At the rev-vdW-DF2 level, cubic SeO2 [No. 225] shows a Voigt–Reuss–Hill shear modulus of 56.44 GPa, a Young's modulus (Voigt–Reuss–Hill average) of 152.8 GPa, a Voigt-Reuss-Hill Poisson ratio ν_VRH of 0.353, a longitudinal sound speed in the polycrystalline material of 6.641 km s⁻¹ and a transverse acoustic velocity v_T in polycrystalline form of 3.164 km s⁻¹.

At the SevenNet-l3i5 (machine-learned potential) level, Nb5Se4 [I4/m] (on the lattice of Hf5Se4) shows a Voigt–Reuss–Hill shear modulus of 26.83 GPa, a Young's modulus (Voigt–Reuss–Hill average) of 63.74 GPa, a c11 of 50.47 GPa, a c12 of 19.99 GPa, a c13 of 24.96 GPa and a c33 of 71.69 GPa.

At the r2SCAN level, tetragonal BaScSnF [No. 129] shows a Voigt–Reuss–Hill shear modulus of 20.95 GPa, a Young's modulus (Voigt–Reuss–Hill average) of 53.51 GPa, a c11 of 78.68 GPa, a c12 of 24.87 GPa and a c13 of 30.45 GPa.

At the PET-OMat-S (machine-learned potential) level, orthorhombic In2B3As3Sb2 [No. 44] shows a Voigt–Reuss–Hill shear modulus of 19.48 GPa, a Young's modulus (Voigt–Reuss–Hill average) of 53.39 GPa, a Voigt-Reuss-Hill Poisson ratio ν_VRH of 0.371, a longitudinal sound speed in the polycrystalline material of 4.068 km s⁻¹, a transverse acoustic velocity v_T in polycrystalline form of 1.845 km s⁻¹ and a Debye temperature Θ_D from the average sound velocity of 223.8 K.